| Formula | Space group | Case | lab value | Functional | Remark | Result |
|---|---|---|---|---|---|---|
| monoclinic HfSnSi2O8 | Pm | ε_biax = +3% in the (001) plane | - | DFT (r2SCAN) | - | computed lowest direct bandgap 2.974 eV |
| orthorhombic Fe2Pt3MnNi2 | Pmm2 | - | - | DFT (PBEsol) | not the ground state | computed VBM–CBM gap 0.00 eV |
| HfZrGe4Si2O16 | C2/m | -0.75% biaxial strain in the (001) plane | - | DFT (PBEsol) | - | average volume per atom 9.7 Å³ per atom |
| In3Se2S | - | 2D sheet, biaxially strained in plane by +1% | - | rSCAN | doubtful | ionization potential 6.37 eV |
| demicheleite-(Cl) (BiSCl) | - | (001) biaxial strain, ε∥ = +3%, ε⊥ = 0 | - | PBE+D3(BJ) | - | ε(0) 50.5 |
| orthorhombic HfSnO4 | Pmma | - | - | PBE0 | - | computed lowest direct bandgap 5.486 eV |
| orthorhombic NbTi2Si6 | C222 | -1.5% [010] uniaxial strain | - | PET-OMAD-S (machine-learned potential) | - | strain energy Es 2.700 meV atom⁻¹; σ_uniaxial (tensile > 0) -4.186 GPa |
| fcc Ni | - | - | saturation moment per atom 0.6 μB (fcc) | revPBE | - | total magnetic moment per atom 0.66 Bohr magnetons per atom |
| hexagonal LiPbSi | P6_3/mmc | - | - | DFT (PBE) | - | computed VBM–CBM gap 0.00 eV |
| kesterite Ag2ZnSnS4 | - | - | - | DFT (r2SCAN) | - | B0 62 GPa |
| triclinic Sr2FeB6O12 | P-1 | - | - | PBE+U | - | E_form -2.90 eV per atom |
| trigonal Mo4S4Se3Te | P3m1 | - | - | PET-OMAD-S+D3(BJ) (machine-learned potential) | - | average volume per atom 17.9 Å³ per atom |